Computed values

| compound | symmetry | case | functional | remark | result |
|---|---|---|---|---|---|
| CsH6AsC2Se2 | C2/c | neutral vacancy on the As sublattice (VAs), simulation box of 48 atoms | MS1 | - | net spin moment of the cell 1 μB; largest spin moment on one atom 0.289 μB |
| SrPt4As6 | C2/c | S substituting for As (site 1 of 3), 1 in 24 | optB88-vdW | doubtful: it includes the strain energy of another functional's geometry | substitution energy 0.08 eV |